DFT results

With LAK on r²SCAN geometries, we obtain for a Ga atom (neighbours O at 1.80, 1.86 and 1.97 Å; H at 1.56 Å; nearest metal Zn at 2.78 Å; 1.56 Å from the defect) at interstitial H (charge -1; as H on metal; nearest metals Ga at 1.6 Å, Zn at 2.4 Å, Ga at 3.3 Å, Zn at 3.4 Å and Zn at 3.5 Å) in a-InGaZnO4 (low density, 4.75 g/cc) (remark: such values missed their lab check; a learned potential made the glass; usually not the lowest form at this charge) a quadrupole coupling C_Q of ⁷¹Ga of 28.6 MHz and a field-gradient asymmetry η of 0.53.